Within harmonic transition-state theory on rev-vdW-DF2, the reaction Ru(PhEt)(chd)* → Ru(cyclo[C(CH2CH2)CHCHCHCHCH])(chd)* + H* on Ru(10-15) precovered with 5.9 O per nm² (1.69 nm² cell, PhEt: ethylbenzene, chd: 1,3-cyclohexadiene) (remark: this method missed its lab check on clean surfaces' barriers; the layer rearranges into a higher form than its reference, and a lower one may exist; the search may have missed a lower arrangement of the layer; may be too fast, as any rise to the separated fragments isn't counted) is found to have a decadic logarithm of the reactive sticking coefficient at 300 °C in the absence of blocking by the layer of 0.0.
Within harmonic transition-state theory on r2SCAN+rVV10//rev-vdW-DF2, the bond-breaking step N2O* → NO* + nitrogen adatom on molybdenum (110) with a preadsorbed N(CH3)2 density of 4.5 nm⁻² (1.12 nm² cell) (remark: the same calculation in rev-vdW-DF2 missed its lab check on clean surfaces' barriers; the layer rearranges into a higher form than its reference, and a lower one may exist; any barrier to entering the layer is left out; no saddle, as the path falls straight to the products) is found to have a decadic logarithm of the reactive sticking coefficient at 300 °C in the absence of blocking by the layer of 0.0.
Within harmonic transition-state theory on r2SCAN+rVV10//rev-vdW-DF2, the reaction Rh(acac)(cod)* → Rh(cyclo[CH2CH2CHCHCH2CHCHCH])(acac)* + H* on Rh(111) precovered with 7.6 O per nm² (1.57 nm² cell, acac: acetylacetonate, cod: 1,5-cyclooctadiene) (remark: the same calculation in rev-vdW-DF2 missed its lab check on clean surfaces' barriers; the layer has a lower arrangement that the search missed; the layer rearranges into a higher form than its reference, and a lower one may exist; the search may have missed a lower arrangement of the layer; the slab's lower magnetic state isn't used; may be too fast, as any rise to the separated fragments isn't counted) is found to have a decadic logarithm of the reactive sticking coefficient at 300 °C in the absence of blocking by the layer of -0.4.
Within harmonic transition-state theory on RPBE//rev-vdW-DF2, the reaction IrCp(CO)2* → Ir(CO)2* + (Cp)* on Ir(111) precovered with 1.2 (Cp) per nm² (1.61 nm² cell) (remark: may be too fast, as any rise to the separated fragments isn't counted) is found to have a decadic logarithm of the reactive sticking coefficient at 300 °C in the absence of blocking by the layer of -0.8.
Within harmonic transition-state theory on r2SCAN+rVV10//rev-vdW-DF2, the reaction Ni(CH2CHCH2)(Cp)* → Ni(cyclo[CCHCHCHCH])(CH2CHCH2)* + H* on Ni/Si-terminated NiSi(111) precovered with 3.5 CH3 per nm² (1.16 nm² cell) (remark: the same calculation in rev-vdW-DF2 missed its lab check on clean surfaces' barriers; the barrier may be far too high, as the path may not begin at the reactant's lowest pose; the layer rearranges into a higher form than its reference, and a lower one may exist; may be too fast, as any rise to the separated fragments isn't counted) is found to have a decadic logarithm of the reactive sticking coefficient at 300 °C in the absence of blocking by the layer of -4.5.
Within harmonic transition-state theory on r2SCAN+rVV10//rev-vdW-DF2, the dissociation of adsorbed Al(C2H5)3 into adsorbed Al(C2H5)2 and C2H5 on Al-terminated RuAl(100) with 11.2 preadsorbed F atoms per nm² (1.07 nm² cell) (remark: the same calculation in rev-vdW-DF2 missed its lab check on clean surfaces' barriers; the layer rearranges into a higher form than its reference, and a lower one may exist; any barrier to entering the layer is left out; may be too fast, as any rise to the separated fragments isn't counted) is found to have a decadic logarithm of the reactive sticking coefficient at 300 °C in the absence of blocking by the layer of 0.0.
the reaction Al(CH3)3* → Al(CH3)2* + CH3* on Al-terminated γ-TiAl(110) precovered with 17.5 F per nm² (1.37 nm² cell) was studied in harmonic transition-state theory on optB88-vdW//rev-vdW-DF2 (remark: the same calculation in rev-vdW-DF2 missed its lab check on clean surfaces' barriers; the layer has a lower arrangement that the search missed; the barrier may be too high, as the path starts above the reactants' lowest state; the surface itself rearranges; the search may have missed a lower arrangement of the layer; may include a further rebuilding of the surface; any barrier to entering the layer is left out), where its decadic logarithm of the reactive sticking coefficient at 300 °C in the absence of blocking by the layer equals -2.7.
Within harmonic transition-state theory on RPBE//rev-vdW-DF2, SiH3N(CH3)2* → SiH2N(CH3)2* + H* on Si-terminated C54-TiSi2(111) with preadsorbed CH3CH(CH3)O at 4.4 nm⁻² (1.36 nm² cell) (remark: the layer has a lower arrangement that the search missed; the surface itself rearranges; counts from the reactant's rearranged layer; the top may be too high, as its layer is in a higher form than the reactant's; the search may have missed a lower arrangement of the layer; may be too fast, as any rise to the separated fragments isn't counted) is found to have a decadic logarithm of the reactive sticking coefficient at 300 °C in the absence of blocking by the layer of -32.9.